Relaxed structures from a DFT study of these cases:
- a regular Si-Si bond with added Cl near the interface of Si4O5N2 on Si(001)
- a regular Si-Si bond near the interface of Si4O5N2 on Si(001)

They can include metastable forms and reference structures, such as a clean host or a free molecule. Learned potentials proposed many of the starting structures, and made any amorphous part.

A periodic cell (ClH6N22O54Si154, charge -1), relaxed in r2SCAN:
237
Lattice="11.5491 0 0 0 11.5491 0 -0.5436 -0.5228 28.8671" pbc="T T T"
O 10.905 7.291 0.165
O 3.303 11.332 0.326
O 0.395 11.359 0.3
Si 10.3 11.419 0.506
Si 9.295 3.842 0.559
O 5.142 6.027 0.591
Si 4.946 11.258 0.626
Si 2.19 3.564 0.664
Si 4.57 7.54 0.652
Si 5.185 3.283 0.828
Si 9.463 7.453 1.007
Si 2.272 7.591 1.016
Si 1.846 11.358 1.122
Si 9.563 1.793 1.812
O 5.559 8.076 1.832
Si 5.47 5.237 2.035
Si 1.796 5.53 2.027
Si 9.556 9.583 1.965
Si 5.487 1.46 2.137
Si 1.84 1.831 2.238
Si 9.384 5.515 2.221
Si 5.538 9.667 2.283
Si 1.821 9.428 2.376
Si 7.587 1.724 3.265
Si 11.355 1.863 3.414
Si 7.394 5.603 3.411
Si 11.406 5.562 3.427
Si 7.619 9.656 3.389
Si 3.653 5.564 3.509
Si 11.345 9.459 3.514
Si 3.701 1.727 3.635
Si 3.693 9.571 3.736
Si 7.501 3.653 4.736
Si 7.504 7.611 4.7
Si 7.588 -0.064 4.82
Si 11.363 7.502 4.81
Si 11.371 11.45 4.783
Si 3.705 3.69 4.918
Si 11.385 3.707 4.86
Si 3.704 7.519 4.872
Si 3.648 11.449 5.053
Si 9.416 7.538 6.13
Si 9.486 -0.105 6.191
Si 1.752 3.687 6.24
Si 5.651 3.677 6.22
Si 9.422 3.705 6.163
Si 1.742 7.539 6.187
Si 5.647 7.562 6.18
Si 5.664 11.43 6.224
Si 1.675 -0.111 6.256
Si 9.432 5.639 7.535
Si 1.718 9.478 7.538
Si 9.458 9.48 7.508
Si 1.734 1.784 7.615
Si 5.637 1.77 7.598
Si 9.47 1.795 7.566
Si 1.754 5.635 7.579
Si 5.657 5.636 7.551
Si 5.627 9.484 7.553
Si 3.69 1.757 8.926
Si 7.556 1.761 8.938
Si 3.708 5.643 8.917
Si 7.548 5.647 8.939
Si 11.364 5.642 8.927
Si 3.659 9.5 8.875
Si 7.552 9.492 8.905
Si 11.368 9.489 8.908
Si 11.375 1.783 8.962
Si 7.547 3.696 10.25
Si -0.159 -0.157 10.317
Si 3.672 -0.164 10.29
Si 7.546 -0.16 10.314
Si -0.162 3.704 10.291
Si 3.698 3.687 10.259
Si -0.158 7.593 10.282
Si 3.671 7.603 10.264
Si 7.548 7.592 10.283
Si 1.782 3.673 11.634
Si 5.632 3.694 11.599
Si 9.446 3.663 11.609
Si 9.478 7.62 11.639
Si 5.6 7.67 11.612
Si 1.777 -0.169 11.698
Si 5.591 -0.162 11.654
Si 9.471 -0.158 11.687
Si 1.761 7.573 11.672
Si 9.507 5.626 12.848
Si 5.569 5.691 12.829
Si 5.603 1.773 12.981
Si 9.441 1.774 13.033
Si 1.774 5.594 12.975
Si 1.762 1.771 13.053
Si 1.82 9.472 13.107
Si 5.621 9.532 13.117
Si 9.484 9.499 13.102
Si 7.538 5.773 14.043
Si -0.198 5.469 14.273
Si 3.737 5.663 14.292
Si -0.198 1.738 14.405
Si 7.493 1.72 14.384
Si 3.726 1.839 14.386
Si -0.125 9.437 14.454
Si 7.57 9.619 14.519
Si 3.73 9.48 14.556
Si 7.344 3.857 15.288
Si -0.063 7.366 15.597
Si 7.556 7.54 15.6
Si 3.632 3.791 15.718
Si -0.177 -0.158 15.801
Si 3.723 -0.019 15.797
Si -0.259 3.611 15.82
Si 3.746 7.442 15.857
Si 7.614 -0.028 16.072
Si 9.075 3.848 16.763
Si 5.627 4.435 16.792
Si 9.52 7.067 16.788
Si 5.786 6.786 16.934
Si 1.739 0.347 17.004
H 1.655 1.861 16.966
Si 1.72 4.29 17.045
Si 1.75 6.731 16.976
Cl 1.961 9.439 17.074
Si 5.548 -0.056 17.311
N 9.303 5.413 17.436
Si 9.69 -0.031 17.482
O 8.293 2.749 17.788
O 5.316 10.091 18.207
O 6.03 3.935 18.342
N 5.64 1.32 18.447
N 9.792 7.62 18.432
O 9.493 10.222 18.449
O 6.277 6.959 18.501
O 1.527 7.22 18.53
O 10.222 1.116 18.564
Si 6.887 2.581 18.613
O 1.989 3.709 18.57
Si 9.704 5.996 18.973
Si 1.815 -0.048 19.316
Si 9.391 8.932 19.42
O 11.112 5.425 19.525
N 3.529 -0.132 19.628
Si 4.391 9.909 19.563
Si 1.816 8.267 19.744
O 3.42 8.608 19.682
Si 4.517 1.287 19.799
Si 7.127 7.061 19.877
N 1.027 1.5 19.996
Si 1.91 3.04 20.048
N 7.793 8.663 19.996
N 1.16 9.937 19.995
Si 10.859 1.316 20.063
O 7.381 2.316 20.125
N 8.468 5.921 20.135
N 3.476 2.509 20.582
O 7.563 -0.306 20.808
O 10.344 9.017 20.781
O 5.412 9.711 20.808
O 10.613 -0.026 20.926
O 10.112 2.483 20.92
Si 0.433 5.709 20.874
H 6.136 6.851 20.934
O 1.281 7.153 20.911
O 1.332 4.305 21.004
Si 7.012 9.739 21.055
Si 7.027 1.17 21.241
Si -0.091 10.164 21.155
N 5.349 1.126 21.357
Si 8.983 5.625 21.741
H 2.882 0.512 22.107
Si 3.863 1.599 22.077
N 10.707 5.829 22.067
O 8.57 4.141 22.239
Si 9.214 2.663 22.276
O 7.965 1.635 22.476
O 8.073 6.669 22.587
O 7.313 9.259 22.594
O 0.569 10.342 22.649
Si 7.214 7.814 23.318
O 5.623 7.433 23.375
O 10.137 2.461 23.581
O 3.933 2.047 23.651
H 1.28 4.778 23.72
Si 10.93 6.149 23.735
O 10.766 7.738 24.084
Si 1.001 10.879 24.138
H 7.056 4.391 24.345
N 0.84 5.461 24.323
O 3.211 8.096 24.344
O 2.502 -0.071 24.385
O 9.632 5.523 24.5
O 0.032 0.542 24.585
Si 4.691 7.521 24.692
Si 3.568 1.042 24.916
Si 10.485 1.667 24.936
N 7.814 7.755 24.928
N 0.861 9.484 25.124
N 7.09 4.958 25.181
Si 8.363 6.093 25.329
Si 10.889 8.754 25.345
O 4.904 0.278 25.425
O 4.583 6.039 25.386
O 9.774 9.916 25.441
Si 2.178 8.505 25.548
O 9.213 0.929 25.623
N 5.361 8.633 25.824
O 11.036 2.768 25.974
Si 1.335 5.552 25.97
Si 7.044 8.841 26.038
N 7.263 10.563 26.028
O 3.02 1.954 26.14
Si 5.715 5.155 26.176
O 1.801 7.079 26.229
Si 8.892 11.021 26.25
O 2.463 4.474 26.405
Si 5.923 -0.07 26.654
O 10.871 7.918 26.727
O 2.939 9.386 26.661
N 5.083 3.68 26.8
Si 3.39 3.29 27.018
N -0.013 5.256 27.01
N 8.849 6.168 26.956
Si 4.437 9.114 27.174
O 6.483 1.308 27.303
Si -0.402 3.611 27.341
O 6.276 6.044 27.427
Si 10.443 6.513 27.427
O 7.433 8.394 27.56
O 9.215 11.008 27.844
Si 6.066 2.76 27.931
N 5.089 10.549 27.881
Si 7.608 6.809 27.958
O 0.704 2.841 28.221
O 4.364 7.899 28.222
O 9.859 3.575 28.282
O 7.411 3.458 28.494
H 1.205 7.307 28.529
N 3.179 2.988 28.733

A periodic cell (ClH6N22O54Si154, charge +1), relaxed in r2SCAN:
237
Lattice="11.5491 0 0 0 11.5491 0 -0.5436 -0.5228 28.8671" pbc="T T T"
O 10.912 7.291 0.157
O 3.31 11.326 0.324
O 0.401 11.351 0.298
Si 10.306 11.416 0.49
Si 9.298 3.845 0.58
O 5.164 6.021 0.596
Si 4.949 11.243 0.635
Si 2.202 3.559 0.657
Si 4.575 7.526 0.658
Si 5.211 3.286 0.831
Si 9.467 7.44 0.997
Si 2.273 7.587 1.005
Si 1.851 11.352 1.116
Si 9.561 1.785 1.806
O 5.544 8.065 1.855
Si 9.549 9.577 1.945
Si 5.478 5.236 2.042
Si 1.787 5.527 2.01
Si 5.488 1.454 2.135
Si 1.839 1.826 2.229
Si 9.37 5.517 2.233
Si 5.528 9.658 2.294
Si 1.819 9.421 2.37
Si 7.585 1.721 3.257
Si 11.352 1.859 3.403
Si 7.387 5.612 3.42
Si 11.402 5.559 3.414
Si 7.617 9.654 3.38
Si 3.642 5.56 3.493
Si 11.336 9.456 3.499
Si 3.698 1.725 3.626
Si 3.681 9.567 3.739
Si 7.495 3.652 4.725
Si 7.496 7.616 4.695
Si 7.581 -0.066 4.809
Si 11.378 3.707 4.846
Si 11.355 7.497 4.793
Si 11.359 11.447 4.771
Si 3.695 3.69 4.905
Si 3.691 7.51 4.861
Si 3.637 11.45 5.048
Si 9.415 3.709 6.146
Si 9.409 7.531 6.114
Si 1.66 -0.111 6.244
Si 9.474 -0.106 6.183
Si 1.741 3.688 6.224
Si 5.64 3.68 6.201
Si 1.729 7.534 6.171
Si 5.634 7.557 6.165
Si 5.657 11.429 6.211
Si 9.453 1.805 7.547
Si 5.646 5.634 7.538
Si 9.417 5.637 7.524
Si 1.702 9.473 7.517
Si 5.612 9.477 7.53
Si 9.445 9.469 7.486
Si 1.718 1.788 7.598
Si 5.623 1.776 7.575
Si 1.74 5.633 7.566
Si 3.644 9.494 8.846
Si 3.676 1.763 8.899
Si 7.537 1.782 8.916
Si 11.356 1.79 8.939
Si 3.694 5.642 8.9
Si 7.533 5.645 8.931
Si 11.348 5.643 8.912
Si 7.538 9.468 8.875
Si 11.352 9.484 8.884
Si 3.661 -0.166 10.245
Si 7.536 -0.166 10.237
Si 3.685 3.687 10.241
Si 3.655 7.604 10.241
Si -0.182 -0.156 10.28
Si -0.184 3.707 10.275
Si 7.517 3.706 10.259
Si -0.184 7.595 10.265
Si 7.521 7.581 10.285
Si 1.761 -0.169 11.64
Si 5.601 -0.169 11.57
Si 9.433 -0.164 11.627
Si 1.766 3.67 11.607
Si 5.595 3.708 11.615
Si 9.432 3.668 11.603
Si 1.741 7.577 11.642
Si 9.459 7.624 11.632
Si 5.563 7.658 11.616
Si 5.625 1.729 12.918
Si 1.748 5.596 12.94
Si 9.462 5.63 12.852
Si 5.487 5.698 12.883
Si 9.395 1.749 12.987
Si 1.765 1.757 13.006
Si 1.801 9.487 13.057
Si 9.437 9.527 13.07
Si 5.647 9.568 13.059
Si 7.49 5.798 14.044
Si -0.199 5.488 14.25
Si -0.214 1.627 14.32
Si 3.755 1.768 14.304
Si 7.472 1.718 14.374
Si 3.615 5.692 14.367
Si -0.156 9.47 14.384
Si 3.749 9.55 14.447
Si 7.548 9.647 14.52
Si 7.239 3.866 15.248
Si -0.185 7.422 15.525
Si 10.987 3.529 15.594
Si 7.497 7.565 15.597
Si 3.678 3.684 15.661
Si -0.171 -0.191 15.836
Si 3.737 -0.048 15.807
Si 3.781 7.623 15.803
Si 7.612 0 16.084
H 0.583 3.478 16.739
Si 8.926 3.868 16.744
Si 5.585 4.45 16.819
Si 9.444 7.097 16.791
Si 1.707 7.48 16.864
Si 5.747 6.818 16.962
Si 1.757 0.334 17.054
Si 2.053 2.712 17.063
Si 5.556 -0.015 17.343
N 9.236 5.422 17.389
Si 9.687 -0.023 17.514
O 8.256 2.749 17.79
Cl 2.122 5.705 17.829
O 1.288 8.47 18.092
O 5.308 10.124 18.207
O 6.018 3.959 18.356
N 9.76 7.609 18.433
N 5.618 1.351 18.49
O 6.256 6.981 18.514
O 9.498 10.22 18.457
O 10.258 1.127 18.579
Si 6.866 2.6 18.649
O 2.309 3.202 18.584
Si 9.637 5.972 18.944
Si 1.828 0.007 19.442
O 11.039 5.349 19.442
Si 9.386 8.929 19.436
O 3.363 8.696 19.598
Si 4.4 9.949 19.573
N 3.544 -0.088 19.658
Si 1.733 8.527 19.659
Si 4.548 1.305 19.897
Si 7.106 7.065 19.903
N 7.792 8.661 20.012
Si 10.832 1.334 20.111
N 1.012 1.472 20.102
O 7.395 2.327 20.141
N 8.432 5.901 20.125
N 1.155 10.101 20.149
Si 1.977 2.946 20.166
O 1.236 7.161 20.474
Si 0.411 5.714 20.729
O 7.586 -0.308 20.792
N 3.505 2.467 20.768
O 1.369 4.341 20.835
O 10.366 9.046 20.775
O 5.414 9.706 20.804
O 10.132 2.549 20.919
H 6.104 6.859 20.947
O 10.506 0.019 20.981
Si 7.018 9.747 21.072
Si 7.085 1.168 21.265
Si -0.16 10.245 21.251
N 5.414 1.103 21.414
Si 9.006 5.651 21.731
N 10.761 5.871 21.997
H 3.032 0.378 22.203
Si 3.943 1.524 22.203
Si 9.257 2.697 22.303
O 8.611 4.173 22.256
O 8.029 1.644 22.481
O 8.106 6.727 22.537
O 7.317 9.285 22.606
O 0.476 10.409 22.737
Si 7.233 7.829 23.325
O 5.646 7.439 23.37
O 10.2 2.466 23.581
O 3.976 2.019 23.744
H 1.245 4.707 23.748
Si 10.974 6.171 23.698
O 10.819 7.757 24.045
Si 0.99 10.905 24.226
H 7.067 4.393 24.311
N 0.866 5.464 24.302
O 3.231 8.098 24.344
O 2.502 -0.073 24.431
O 9.651 5.551 24.43
O 0.06 0.582 24.698
Si 4.71 7.512 24.692
N 7.846 7.75 24.921
Si 3.577 1.01 24.999
Si 10.473 1.686 24.971
N 7.113 4.95 25.153
N 0.877 9.482 25.156
Si 8.391 6.081 25.31
Si 10.903 8.751 25.335
O 4.603 6.019 25.362
O 9.793 9.921 25.413
O 4.909 0.229 25.47
O 9.182 0.926 25.585
Si 2.203 8.504 25.557
N 5.385 8.608 25.832
O 10.951 2.807 26.012
Si 1.355 5.547 25.964
Si 7.066 8.822 26.044
N 7.278 10.543 26.034
O 3.026 1.927 26.206
Si 5.736 5.137 26.156
O 1.816 7.074 26.218
Si 8.902 11.016 26.233
O 2.482 4.46 26.383
Si 5.946 -0.098 26.687
O 10.866 7.904 26.704
O 2.97 9.377 26.67
N 5.103 3.665 26.791
N 8.873 6.135 26.936
Si 3.408 3.292 27.033
N 0.017 5.26 27.014
Si 4.464 9.091 27.186
O 6.497 1.288 27.32
Si -0.388 3.629 27.376
O 6.295 6.025 27.407
Si 10.458 6.505 27.421
O 7.468 8.367 27.556
O 9.243 11.019 27.822
Si 6.091 2.752 27.927
Si 7.629 6.777 27.942
N 5.119 10.518 27.908
O 0.744 2.827 28.192
O 4.385 7.875 28.228
O 9.927 3.634 28.388
O 7.456 3.443 28.454
H 1.21 7.318 28.519
N 3.203 3.008 28.75

A periodic cell (ClH6N22O54Si154, charge +1), relaxed in r2SCAN:
237
Lattice="11.5491 0 0 0 11.5491 0 -0.5436 -0.5228 28.8671" pbc="T T T"
O 10.91 7.292 0.161
O 0.401 11.349 0.302
O 3.31 11.326 0.327
Si 10.306 11.412 0.499
Si 9.297 3.843 0.58
O 5.164 6.022 0.596
Si 4.951 11.248 0.632
Si 2.203 3.557 0.657
Si 4.577 7.529 0.658
Si 5.209 3.285 0.829
Si 9.467 7.441 1.002
Si 2.276 7.586 1.008
Si 1.851 11.35 1.119
Si 9.562 1.784 1.809
O 5.55 8.066 1.852
Si 5.479 5.235 2.04
Si 1.792 5.525 2.013
Si 9.553 9.575 1.955
Si 5.491 1.456 2.136
Si 1.843 1.825 2.232
Si 9.373 5.515 2.233
Si 5.535 9.66 2.291
Si 1.823 9.42 2.373
Si 7.588 1.718 3.262
Si 11.357 1.857 3.406
Si 7.39 5.607 3.421
Si 11.406 5.556 3.415
Si 7.62 9.651 3.386
Si 3.647 5.557 3.496
Si 11.342 9.452 3.505
Si 3.702 1.722 3.629
Si 3.689 9.565 3.74
Si 7.501 3.649 4.729
Si 7.501 7.611 4.7
Si 7.588 -0.069 4.815
Si 11.384 3.704 4.848
Si 11.362 7.493 4.797
Si 11.368 11.445 4.773
Si 3.702 3.687 4.908
Si 3.698 7.507 4.863
Si 3.646 11.446 5.052
Si 9.422 3.706 6.149
Si 9.417 7.527 6.117
Si 9.485 -0.108 6.184
Si 1.749 3.684 6.227
Si 5.647 3.673 6.207
Si 1.737 7.529 6.175
Si 5.64 7.551 6.171
Si 1.669 11.434 6.248
Si 5.665 11.421 6.22
Si 9.466 1.801 7.55
Si 5.653 5.628 7.543
Si 9.427 5.633 7.529
Si 1.711 9.468 7.522
Si 5.621 9.468 7.54
Si 9.461 9.467 7.487
Si 1.727 1.784 7.601
Si 5.633 1.77 7.582
Si 1.748 5.628 7.57
Si 3.685 1.756 8.904
Si 7.553 1.775 8.92
Si 11.368 1.786 8.945
Si 3.703 5.636 8.906
Si 7.542 5.638 8.935
Si 11.358 5.636 8.919
Si 3.649 9.487 8.855
Si 7.557 9.462 8.876
Si 11.363 9.477 8.893
Si 7.551 -0.174 10.239
Si 3.693 3.679 10.247
Si 3.664 7.595 10.25
Si -0.174 -0.16 10.286
Si 3.663 -0.17 10.254
Si -0.173 3.702 10.285
Si 7.537 3.699 10.263
Si -0.168 7.585 10.275
Si 7.553 7.576 10.286
Si 5.611 -0.167 11.566
Si 9.443 -0.179 11.634
Si 1.778 3.662 11.619
Si 5.61 3.704 11.61
Si 9.446 3.655 11.618
Si 5.591 7.681 11.598
Si 1.764 -0.172 11.655
Si 1.753 7.561 11.659
Si 9.483 7.589 11.653
Si 5.556 5.718 12.84
Si 5.632 1.727 12.921
Si 9.526 5.597 12.896
Si 9.401 1.73 12.993
Si 1.738 1.754 13.026
Si 1.767 5.577 12.967
Si 1.806 9.478 13.066
Si 9.451 9.503 13.069
Si 5.657 9.579 13.063
Si 7.529 5.792 14.047
Si 3.746 1.749 14.297
Si -0.15 5.404 14.328
Si 3.699 5.746 14.311
Si -0.245 1.628 14.354
Si 7.475 1.713 14.38
Si -0.15 9.421 14.392
Si 3.755 9.579 14.452
Si 7.563 9.646 14.517
Si 7.271 3.864 15.258
Si 3.889 3.734 15.532
Si -0.147 7.373 15.544
Si 7.53 7.566 15.592
Si -0.195 -0.242 15.825
Si 3.712 -0.022 15.835
Si 11.13 3.467 15.791
Si 3.814 7.648 15.795
Si 7.607 -0.008 16.087
H 2.422 3.545 16.191
Si 8.971 3.837 16.76
Si 9.466 7.079 16.795
Si 5.64 4.494 16.855
Si 1.751 7.459 16.88
Si 5.775 6.854 16.963
Si 1.703 0.308 17.065
Si 1.395 2.673 17.114
Si 5.549 -0.018 17.343
N 9.232 5.408 17.396
Si 9.677 -0.048 17.516
O 8.256 2.732 17.801
Cl 2.271 5.72 17.86
O 1.297 8.444 18.1
O 5.303 10.124 18.214
O 6.034 3.968 18.379
N 9.751 7.598 18.439
N 5.611 1.356 18.477
O 1.937 3.219 18.541
O 6.258 7.006 18.522
O 9.486 10.206 18.474
O 10.257 1.1 18.587
Si 6.867 2.593 18.656
Si 9.63 5.963 18.95
O 11.037 5.347 19.446
Si 9.379 8.913 19.448
Si 1.803 -0.015 19.463
N 3.525 -0.096 19.647
O 3.36 8.687 19.609
Si 4.391 9.945 19.578
Si 1.731 8.506 19.67
Si 4.514 1.313 19.859
Si 7.102 7.069 19.916
N 7.785 8.664 20.031
Si 10.795 1.287 20.138
N 8.425 5.9 20.132
N 0.975 1.421 20.163
O 7.378 2.327 20.153
Si 1.881 2.936 20.15
N 1.142 10.074 20.162
O 1.236 7.143 20.488
N 3.454 2.492 20.674
Si 0.395 5.707 20.745
O 7.546 -0.295 20.814
O 10.364 9.004 20.785
O 5.4 9.707 20.814
O 10.09 2.507 20.934
O 1.328 4.322 20.884
O 10.458 -0.033 20.993
H 6.093 6.853 20.951
Si 7.004 9.75 21.085
Si 7.037 1.18 21.278
Si -0.174 10.212 21.263
N 5.361 1.138 21.39
Si 8.993 5.651 21.74
N 10.743 5.874 22.006
H 2.94 0.453 22.159
Si 3.884 1.571 22.154
Si 9.219 2.686 22.317
O 8.597 4.171 22.261
O 7.97 1.657 22.505
O 8.092 6.727 22.543
O 7.303 9.288 22.618
O 0.466 10.398 22.742
Si 7.222 7.83 23.332
O 5.636 7.438 23.373
O 10.167 2.454 23.589
O 3.942 2.04 23.706
Si 10.964 6.174 23.705
H 1.231 4.706 23.751
O 10.813 7.76 24.052
Si 0.987 10.906 24.224
H 7.063 4.394 24.319
N 0.858 5.467 24.304
O 3.222 8.101 24.347
O 2.501 -0.069 24.411
O 9.642 5.554 24.438
O 0.056 0.584 24.693
Si 4.701 7.515 24.696
N 7.837 7.752 24.927
Si 3.572 1.026 24.97
Si 10.468 1.684 24.978
N 7.106 4.954 25.159
N 0.872 9.488 25.162
Si 8.383 6.085 25.317
Si 10.898 8.755 25.341
O 4.909 0.253 25.446
O 4.595 6.025 25.369
O 9.786 9.923 25.42
O 9.185 0.928 25.61
Si 2.196 8.507 25.561
N 5.377 8.615 25.832
O 10.961 2.811 26.006
Si 1.348 5.55 25.966
Si 7.058 8.828 26.047
N 7.27 10.548 26.033
O 3.023 1.938 26.183
Si 5.729 5.142 26.161
O 1.809 7.076 26.22
Si 8.896 11.014 26.244
O 2.476 4.465 26.386
Si 5.937 -0.087 26.673
O 10.863 7.907 26.71
O 2.962 9.379 26.673
N 5.098 3.67 26.792
N 8.867 6.14 26.942
Si 3.403 3.293 27.028
N 0.011 5.261 27.016
Si 4.457 9.098 27.186
O 6.493 1.295 27.311
Si -0.391 3.629 27.375
O 6.29 6.03 27.411
Si 10.454 6.507 27.425
O 7.459 8.373 27.56
O 9.233 11.005 27.834
Si 6.087 2.755 27.926
Si 7.624 6.783 27.948
N 5.109 10.531 27.898
O 0.739 2.829 28.195
O 4.384 7.884 28.231
O 9.919 3.626 28.378
O 7.45 3.445 28.459
H 1.21 7.314 28.523
N 3.2 3.001 28.744

A periodic cell (ClH6N22O54Si154, charge +1), relaxed in r2SCAN:
237
Lattice="11.5491 0 0 0 11.5491 0 -0.5436 -0.5228 28.8671" pbc="T T T"
O 10.913 7.296 0.158
O 0.401 11.349 0.298
O 3.31 11.325 0.323
Si 10.307 11.416 0.492
Si 9.299 3.846 0.578
O 5.163 6.023 0.593
Si 4.951 11.248 0.631
Si 2.202 3.559 0.652
Si 4.577 7.53 0.655
Si 5.209 3.288 0.827
Si 9.469 7.444 0.999
Si 2.275 7.588 1.006
Si 1.851 11.351 1.116
Si 9.562 1.786 1.806
O 5.549 8.068 1.849
Si 5.478 5.237 2.039
Si 1.79 5.527 2.01
Si 9.552 9.578 1.951
Si 5.49 1.457 2.132
Si 1.84 1.826 2.227
Si 9.373 5.518 2.232
Si 5.533 9.66 2.291
Si 1.821 9.421 2.372
Si 7.587 1.72 3.258
Si 11.355 1.858 3.403
Si 7.388 5.61 3.419
Si 11.405 5.559 3.415
Si 7.619 9.653 3.384
Si 3.646 5.56 3.494
Si 11.339 9.454 3.503
Si 3.7 1.724 3.625
Si 3.687 9.566 3.739
Si 7.498 3.651 4.725
Si 7.498 7.613 4.699
Si 7.584 -0.066 4.812
Si 11.381 3.706 4.846
Si 11.357 7.496 4.798
Si 11.363 11.447 4.774
Si 3.698 3.689 4.904
Si 3.696 7.51 4.864
Si 3.642 11.449 5.049
Si 9.418 3.707 6.146
Si 9.411 7.529 6.12
Si 1.666 -0.113 6.246
Si 9.478 -0.106 6.185
Si 1.745 3.686 6.224
Si 5.643 3.676 6.202
Si 1.734 7.532 6.175
Si 5.638 7.555 6.173
Si 5.661 11.427 6.216
Si 5.649 5.627 7.541
Si 9.421 5.631 7.528
Si 1.708 9.472 7.522
Si 5.619 9.476 7.54
Si 9.449 9.47 7.491
Si 1.722 1.787 7.6
Si 5.627 1.775 7.579
Si 9.458 1.804 7.551
Si 1.744 5.629 7.568
Si 3.68 1.762 8.904
Si 7.543 1.781 8.921
Si 11.362 1.789 8.943
Si 3.698 5.635 8.904
Si 7.536 5.632 8.936
Si 11.354 5.635 8.915
Si 3.648 9.493 8.855
Si 7.546 9.472 8.887
Si 11.357 9.482 8.888
Si 3.663 7.597 10.244
Si -0.178 -0.157 10.283
Si 3.662 -0.164 10.253
Si 7.541 -0.157 10.253
Si -0.178 3.702 10.285
Si 3.687 3.682 10.251
Si 7.525 3.697 10.274
Si -0.176 7.588 10.264
Si 7.534 7.572 10.28
Si 1.76 -0.164 11.649
Si 5.599 -0.155 11.583
Si 9.444 -0.155 11.639
Si 1.769 3.663 11.622
Si 5.596 3.7 11.626
Si 9.442 3.656 11.62
Si 1.747 7.565 11.642
Si 9.468 7.597 11.632
Si 5.58 7.656 11.607
Si 9.497 5.613 12.875
Si 5.521 5.701 12.876
Si 5.605 1.734 12.953
Si 9.421 1.746 13.021
Si 1.744 1.752 13.031
Si 1.755 5.591 12.953
Si 1.804 9.481 13.049
Si 9.428 9.51 13.045
Si 5.657 9.564 13.048
Si 7.515 5.785 14.051
Si 3.719 1.772 14.342
Si -0.175 5.432 14.289
Si 3.65 5.693 14.344
Si -0.171 9.444 14.348
Si -0.209 1.67 14.389
Si 7.477 1.718 14.377
Si 3.759 9.544 14.431
Si 7.554 9.644 14.512
Si 7.314 3.857 15.273
Si -0.194 7.406 15.503
Si 7.51 7.567 15.59
Si 3.704 3.717 15.668
Si -0.212 -0.247 15.81
Si 3.747 -0.072 15.81
Si 11.21 3.54 15.81
Si 3.806 7.62 15.787
Si 7.611 -0.004 16.076
H 1.659 1.681 16.812
Si 9.019 3.853 16.763
Si 5.63 4.452 16.814
Si 9.448 7.101 16.796
Si 1.707 7.529 16.812
Si 1.732 0.111 17.034
Si 1.764 3.416 16.959
Si 5.768 6.819 16.961
Si 5.567 -0.024 17.341
N 9.233 5.433 17.394
Si 9.671 -0.042 17.506
O 8.285 2.755 17.804
Cl 2.12 5.735 17.851
O 1.309 8.473 18.081
O 5.321 10.12 18.217
O 6.034 3.961 18.359
N 9.761 7.616 18.438
N 5.631 1.352 18.471
O 2.125 3.22 18.526
O 6.255 6.989 18.517
O 9.473 10.218 18.47
O 10.256 1.107 18.564
Si 6.885 2.602 18.642
Si 9.633 5.98 18.946
Si 1.821 -0.005 19.449
O 11.036 5.353 19.441
Si 9.375 8.928 19.446
N 3.54 -0.088 19.638
O 3.365 8.694 19.597
Si 4.402 9.95 19.574
Si 1.736 8.524 19.66
Si 4.538 1.317 19.858
Si 7.1 7.066 19.91
N 7.783 8.662 20.025
Si 10.817 1.316 20.098
N 0.999 1.451 20.09
O 7.394 2.327 20.141
Si 1.931 2.951 20.118
N 8.43 5.907 20.129
N 1.151 10.089 20.155
O 1.238 7.153 20.462
N 3.48 2.488 20.69
Si 0.401 5.712 20.735
O 7.562 -0.302 20.804
O 1.349 4.335 20.841
O 10.361 9.035 20.782
O 5.402 9.709 20.817
O 10.12 2.531 20.912
H 6.095 6.851 20.949
O 10.493 0.004 20.975
Si 7.007 9.75 21.083
Si 7.061 1.178 21.265
Si -0.167 10.235 21.255
N 5.386 1.132 21.388
Si 9.001 5.654 21.735
N 10.755 5.878 22
H 2.971 0.435 22.159
Si 3.908 1.561 22.157
Si 9.245 2.69 22.297
O 8.612 4.172 22.251
O 8.004 1.652 22.484
O 8.1 6.727 22.54
O 7.31 9.288 22.615
O 0.47 10.411 22.737
Si 7.228 7.83 23.329
O 5.642 7.438 23.37
O 10.191 2.458 23.573
O 3.958 2.034 23.707
Si 10.971 6.175 23.701
H 1.221 4.69 23.758
O 10.82 7.761 24.048
Si 0.992 10.911 24.222
H 7.069 4.392 24.317
N 0.864 5.467 24.3
O 3.228 8.102 24.342
O 2.506 -0.067 24.409
O 9.648 5.555 24.431
O 0.064 0.588 24.696
Si 4.707 7.516 24.692
N 7.843 7.753 24.923
Si 3.578 1.025 24.971
Si 10.473 1.689 24.968
N 7.111 4.955 25.155
N 0.877 9.49 25.154
Si 8.389 6.085 25.313
Si 10.903 8.758 25.337
O 4.912 0.25 25.449
O 4.6 6.026 25.365
O 9.791 9.926 25.413
O 9.186 0.93 25.591
Si 2.201 8.509 25.555
N 5.383 8.615 25.83
O 10.955 2.817 26.001
Si 1.353 5.552 25.963
Si 7.063 8.829 26.044
N 7.275 10.549 26.03
O 3.027 1.94 26.18
Si 5.734 5.143 26.157
O 1.811 7.08 26.213
Si 8.901 11.02 26.235
O 2.48 4.467 26.383
Si 5.941 -0.088 26.674
O 10.867 7.911 26.706
O 2.967 9.382 26.667
N 5.102 3.671 26.789
N 8.873 6.141 26.938
Si 3.407 3.295 27.026
N 0.015 5.264 27.014
Si 4.461 9.098 27.183
O 6.496 1.296 27.311
Si -0.39 3.632 27.371
O 6.295 6.031 27.407
Si 10.458 6.511 27.423
O 7.465 8.373 27.557
O 9.24 11.017 27.825
Si 6.09 2.757 27.925
Si 7.629 6.784 27.944
N 5.113 10.53 27.898
O 0.742 2.83 28.188
O 4.384 7.883 28.226
O 9.924 3.631 28.38
O 7.454 3.446 28.455
H 1.211 7.318 28.52
N 3.201 3.003 28.741
